crystal & case & theory & remark & reaction energy of the ligand's uptake [eV] \\
\hline
fluorinated (-111) facet of m-ZrO2 carrying 18.0 F per square nanometre & reaction Zr* + F* + HCl(g) → ZrCl* + HF(g) at a top Zr atom (originally bonded to 6 F; already out on the surface, 6.4 Å from its lattice site), rebuilt surface structure, A_cell = 1.33 nm² & HSE06-D3(BJ)//r²SCAN+rVV10 & not checked against measurements; the surface has many rebuilt forms, and lower ones may exist; the surface is metastable, as it has a lower form & 0.15 \\
(001) SnF4 surface & reaction Sn(HCOO)2* + F* + HCOOH(g) → Sn(HCOO)3* + HF(g) at a top Sn atom (originally bonded to 6 F), surface area of 1.65 nm² per cell & HSE06-D3(BJ)//r²SCAN+rVV10 & not checked against measurements & 0.05 \\
amorphous-phase ZrF4 & reaction Zr(C2H5)3* + F* + Zn(C2H5)2(g) → Zr(C2H5)4* + ZnF(C2H5)(g) at a top Zr atom (originally bonded to 6 F), surface area of 1.39 nm² per cell & RPBE//r²SCAN+rVV10 & not checked against measurements; one site of one small amorphous model & 2.06 \\
α-AlF3(01-12) at its sixfold site & reaction Al* + F* + Hdmae(g) → Al(dmae)* + HF(g) (dmae = 2-dimethylaminoethoxide) at a top Al atom (originally bonded to 6 F), 1.92 nm² cell & rev-vdW-DF2//r²SCAN+rVV10 & not checked against measurements & -0.71 \\
GaF3 (01-12) facet at its site of sixfold coordination & reaction Ga(NMe2)* + F* + HNMe2(g) → Ga(NMe2)2* + HF(g) at a top Ga atom (originally bonded to 6 F), surface area of 2.01 nm² per cell & ωB97M-V//r²SCAN+rVV10 & not checked against measurements; a state may be metastable & 0.35 \\
ScF3(100) at its fivefold site & reaction Sc(C2H5)2* + F* + C2H6(g) → Sc(C2H5)3* + HF(g) at a top Sc atom (originally bonded to 5 F), 1.62 nm² cell & RPBE//r²SCAN+rVV10 & not checked against measurements; includes a rearrangement of the surface & 3.77 \\
F-terminated bixbyite In2O3(111) (3.4 F nm⁻²) & reaction In* + F* + Hdmae(g) → In(dmae)* + HF(g) (dmae = 2-dimethylaminoethoxide) at a top In atom (originally bonded to 3 O and 3 F), surface area of 1.78 nm² per cell & r²SCAN+rVV10 & not checked against measurements & -0.72 \\
(100)-oriented MgO with a clean surface & reaction MgCl2* + en(g) → MgCl2(en)* (en = ethylenediamine) at a top Mg atom (originally bonded to 5 O), surface area of 1.41 nm² per cell & r²SCAN+rVV10 & not checked against measurements; a state may be metastable & -1.59 \\
bare β-Ga2O3(010) & reaction GaCl3* + NMe3(g) → GaCl3(NMe3)* at a top Ga atom (originally bonded to 3 O), 1.37 nm² cell & RPBE//r²SCAN+rVV10 & not checked against measurements; a state may be metastable; the surface is metastable, as it has a lower form & 0.06 \\